{"compound": "CoNiSi4", "space_group": "R-3m", "method": "PBE", "a-axis lattice constant [angstrom]": 3.811, "lattice parameter c [angstrom]": 18.71, "ρ_calc [g/cm3]": 4.869, "mean NN distance [angstrom]": 2.316, "shortest interatomic distance d_min [angstrom]": 2.302}
{"compound": "tetragonal CdZn2S3(100) slab", "space_group": "I-4m2, no. 119", "system": "thickness t = 5.9 Å", "method": "PBE", "computed energy band gap [eV]": 1.99}
{"compound": "Ge3Si3N8", "space_group": "C2", "method": "HSE06", "computed largest spacing between adjacent energy levels near the Fermi level [eV]": 4.292, "computed HOMO-LUMO energy gap ΔE_HL [eV]": 4.292}
{"compound": "orthorhombic Sc2TaNbO8(001) slab", "space_group": "Immm, no. 71", "system": "thickness t = 6.8 Å", "method": "PBE", "remark": "doubtful: it includes the strain energy of another functional's geometry", "surface energy per unit area [J/m²]": 0.30}
{"compound": "Sn2F3I", "space_group": "Cmcm", "system": "(110) surface, 12.2 Å film", "method": "PBEsol", "valence band maximum below the vacuum level [eV]": 5.36}
{"compound": "monoclinic Sn2SiGe3N8", "space_group": "Pm, no. 6", "method": "PBEsol", "orientationally averaged electronic relative permittivity ε_r,∞": 5.793, "long-wavelength refractive index n_∞ averaged over polarisation directions": 2.407}
{"compound": "Ni12AlGaSi2", "space_group": "I4/mmm", "method": "revTPSS", "remark": "doubtful", "D(E) averaged from about 0.4 eV below to about 0.4 eV above E_F [states/eV per atom]": 0.716}
{"compound": "hexagonal Sc6CdIn", "space_group": "P-6m2, no. 187", "method": "PBEsol", "remark": "doubtful", "D(E) averaged from about 0.4 eV below to about 0.4 eV above E_F [states/eV per atom]": 1.348}
{"compound": "monoclinic Mg2Cd2HgTeSe4(100) slab", "space_group": "C2, no. 5", "system": "thickness t = 9.7 Å", "method": "optB88-vdW", "valence band maximum below the vacuum level [eV]": 5.98}
{"compound": "tetragonal Sm2O2Te(101) slab", "space_group": "I4/mmm, no. 139", "system": "thickness t = 7.5 Å", "method": "PBEsol", "vacuum work function [eV]": 3.23}
{"compound": "monoclinic ordered GaTe0.5Se0.5", "space_group": "Cm, no. 8", "method": "PET-OMat-S+D3(BJ) (machine-learned potential)", "lowest zone-centre optic mode frequency (negative when imaginary) [cm⁻¹]": 41.22}
{"compound": "orthorhombic TiW", "space_group": "Cmmm, no. 65", "method": "PBEsol", "D(E) averaged from about 0.2 eV below to about 0.2 eV above E_F [states/eV per atom]": 1.352, "average band velocity magnitude at E_F [10⁵ m/s]": 4.188}
{"compound": "scheelite-type YCrO4(001) slab", "system": "thickness t = 11.1 Å", "method": "PBEsol", "computed energy band gap [eV]": 0.00}
{"compound": "orthorhombic NiCuZn2(110) slab", "space_group": "Pmmm, no. 47", "system": "thickness t = 8.3 Å", "method": "r2SCAN", "vacuum work function [eV]": 4.80}
{"compound": "CrMn2O6", "space_group": "Cmce", "system": "sheet, 1 layer", "method": "LDA+U", "largest on-site spin moment [μB]": 3.034}
{"compound": "monoclinic ordered W0.5Mo0.5Te2", "space_group": "P21/m, no. 11", "system": "P-on-Te substitution (site 4 of 4), 6.25% P substitution", "method": "PBE+D3(BJ)", "a-axis lattice constant [angstrom]": 6.288, "unit-cell parameter b [angstrom]": 3.468, "lattice parameter c [angstrom]": 13.35, "average distance from the dopant site to its 3 nearest neighbors [angstrom]": 2.435, "ΔV_atom/V_atom [%]": -1.017}
{"compound": "monoclinic VSnSe4", "space_group": "P2/m, no. 10", "method": "PBE", "D(E) averaged from about 0.2 eV below to about 0.2 eV above E_F [states/eV per atom]": 0.562, "spin polarization near E_F [%]": 53.16, "largest on-site spin moment [μB]": 1.171}
{"compound": "rhombohedral Pr2TiAlO6", "space_group": "R-3, no. 148", "method": "MACE-MPA-0 (machine-learned potential)", "speed of sound (shear waves, polycrystal) [km s⁻¹]": 2.110, "Debye temperature derived from elastic moduli [K]": 314.9}
{"compound": "trigonal ZnCd5S6", "space_group": "P31m, no. 157", "method": "SevenNet-0 (machine-learned potential)", "E_form [eV atom⁻¹]": -0.66}
{"compound": "CoNi3", "space_group": "Cmmm", "system": "neutral Ni-on-Co antisite, 32-atom cell", "method": "r2SCAN", "avg. 1NN radial relaxation around the defect (+ outward, − inward) [angstrom]": 0.003, "max. displacement of host atoms [angstrom]": 0.014}
{"compound": "chalcopyrite CuBS2(110) slab", "system": "thickness t = 7.0 Å", "method": "HSE06", "valence band maximum below the vacuum level [eV]": 6.19}
{"compound": "orthorhombic VTiSi2(010) slab", "space_group": "Cmmm, no. 65", "system": "thickness t = 6.3 Å", "method": "PBEsol", "vacuum work function [eV]": 3.92}
{"compound": "PaPt3", "space_group": "P63/mmc", "system": "Zr substituting for Pa, 1 in 6", "method": "optB88-vdW", "D(E) averaged from about 0.4 eV below to about 0.4 eV above E_F [states/eV per atom]": 0.532}
{"compound": "hexagonal CdSe(10-10) slab", "system": "thickness t = 18.7 Å", "method": "PBEsol", "EA [eV]": 4.76, "experiment": "CdSe (hexagonal, P63mc): electron affinity 4.95 eV"}
{"compound": "tetragonal LaRhSi3(100) slab", "space_group": "I4mm, no. 107", "system": "thickness t = 8.5 Å", "method": "PBE", "remark": "doubtful: it includes the strain energy of another functional's geometry", "surface energy per unit area [J/m²]": 1.12}
{"compound": "monoclinic ordered Ge0.5Si0.5P", "space_group": "Cm, no. 8", "system": "sheet, layer count 1", "method": "PBE+D3(BJ)", "mean NN distance [angstrom]": 2.303, "thickness excluding van der Waals radii [angstrom]": 4.860, "a-axis lattice constant [angstrom]": 3.566, "unit-cell parameter b [angstrom]": 20.76}
{"compound": "orthorhombic ordered AlP0.4As0.6(100) slab", "space_group": "Imm2, no. 44", "system": "thickness t = 5.9 Å", "method": "PBEsol", "valence band maximum below the vacuum level [eV]": 5.42}
{"compound": "tetragonal ordered Sn0.5Ge0.5O2(100) slab", "space_group": "P-421m, no. 113", "system": "thickness t = 9.2 Å", "method": "PBEsol", "valence band maximum below the vacuum level [eV]": 8.03}
{"compound": "cubic BaSrTi2O6", "space_group": "Fm-3m, no. 225", "method": "PBE", "remark": "doubtful: the cell and its end members may not have kept one structure", "mixing energy relative to SrTiO3 and BaTiO3 in the I4/mcm structure [meV atom⁻¹]": 7.656}
{"compound": "cubic NaLiSiH6(110) slab", "space_group": "F-43m, no. 216", "system": "thickness t = 7.5 Å", "method": "MACE-MPA-0 (machine-learned potential)", "surface energy per unit area [J/m²]": 0.38}
{"compound": "monoclinic ordered MoS0.5Se1.5", "space_group": "Cm, no. 8", "system": "sheet, 2 monolayers", "method": "HSE06@PBE", "remark": "doubtful", "EA [eV]": 3.38}
{"compound": "beta-Si3N4", "space_group": "P63/m, no. 176", "system": "S-on-N substitution (site 2 of 2), 1 of 16 replaced", "method": "SevenNet-l3i5+D3(BJ) (machine-learned potential)", "energy of substitution [eV]": 3.22}